Computed values

Hf-Ni-Ga compound Hf2Ni2Ga (P4/mbm, no. 127), (1 0 1) slab, 11.8 Å thick | r2SCAN-L (remark: doubtful: it includes the strain energy of another functional's geometry) | γ_surf: 2.0 J m-2
Zr2FePd9 (P4/mmm) | PBEsol+DMFT | max. long-lived d moment (PM state): 3.002 Bohr magnetons | largest instantaneous d-shell magnetic moment: 3.090 Bohr magnetons
Ti6IrGe2 (P-62m), neutral Ti vacancy (14-fold site), 27-atom cell | r2SCAN+SOC | average DOS within approximately ±0.4 eV of the Fermi level: 0.966 states/eV per atom
Sc2Rh4Ag2B (scandium rhodium silver boride) (I4/mmm, no. 139) | DFT (PBEsol) | stiffness matrix element C33: 264.7 GPa | stiffness matrix element C44: 61.55 GPa | isotropic Poisson ratio (VRH): 0.329 | longitudinal acoustic velocity (polycrystalline average): 5.421 km s⁻¹ | isotropic aggregate VS: 2.739 km s⁻¹ | ΘD (elastic): 374.5 K
SnHgS2 (P-1), (100) surface, 7.5 Å film | hybrid DFT (HSE06) (remark: doubtful: it includes the strain energy of another functional's geometry) | γ_surf: 0.1 J m-2
AuSn2Sb (gold tin antimonide) (R-3m, no. 166), neutral H interstitial, 28 atoms/cell | DFT (PBEsol) | average DOS within approximately ±0.4 eV of the Fermi level: 0.428 states/eV per atom
CaSiN2 (1 1 0) (I-42d, no. 122), 9.2 Å thick | DFT (PBEsol) | electron affinity: 1.7 eV
Sn2Te5 (tin telluride) (C2/m, no. 12), (1 0 0) slab, 5.8 Å thick | hybrid DFT (HSE06) | theoretical direct band gap: 1.572 eV
CaTi2O4 (calcium titanium oxide) (Cmcm, no. 63), Sb on the Ca site, 1 out of 6 | DFT-LDA (remark: doubtful: it includes the strain energy of another functional's geometry) | energy of substitution: 6.9 eV
Ag2GeSTe2 (Cmc21, no. 36) | DFT (PBEsol) | average volume per atom: 27 Å^3/atom
MgPb2SnSe4 (magnesium lead tin selenide) (C2/m, no. 12), (0 1 0) slab, 4.2 Å thick | DFT (r2SCAN) | γ_surf: 0.2 J m-2
Ru-Pt-Ni-Al compound RuPtNi3Al5 (P4mm, no. 99), (1 1 0) slab, 4.2 Å thick | DFT (r2SCAN) | E_vac − EF: 4.9 eV